Calculated properties

Calculations on a Zn–Be defect pair (Zn_In–Be_In) in ZB indium(III) phosphide with DFT (r2SCAN) yield a pair binding energy for Be_In (q = -1) + Zn_In (q = -1) → (Be_In–Zn_In) (q = -2) (energy released on pairing) of -0.33 eV.
Calculations on a (010)-oriented surface of NiV₂O₁₀P₂ [No. 14] (O termination above V, from the bulk band edges) with hybrid DFT (HSE06) yield an electron affinity χ of 5.70 eV.
With r2SCAN+rVV10, we obtain for a (101)-oriented surface of C₂₈H₂₈Br₂Cd₂N₄O₁₀ [No. 2] (a half layer of H termination above H, O, H, a half layer of H and 2 H, from the bulk band edges) a VBM depth below vacuum of 5.81 eV.
With hybrid DFT (HSE06), we obtain for a Tb dopant on a Ca site in Sc₂CaS₄ [No. 62] (remark: 4f levels left out) a (+/0) CTL above the VBM of 2.24 eV and a (+/0) CTL below the CBM of 0.03 eV.